First-principles data

LaYAgZn [P4mm] by PET-MAD-S 1.6 (machine-learned potential) → energy of formation -0.33 eV per atom
V3Te2 [I4/mmm], neutral Te vacancy, 25-atom cell by r2SCAN meta-GGA → density of states within about 0.4 eV of the Fermi level 0.723 states/eV per atom
trigonal SrHfB2C2 [P-3m1, No. 164], neutral Sr vacancy, 24-atom cell, from the pure elements by GGA-PBEsol → defect formation energy -1.13 eV
W<sub>2</sub>STe<sub>3</sub> [P-3m1], Nb at the W position (next to 6 Te), 8.33% Nb substitution by rVV10 (remark: doubtful) → net spin moment of the cell 0.194 μB, largest spin moment on one atom 0.040 μB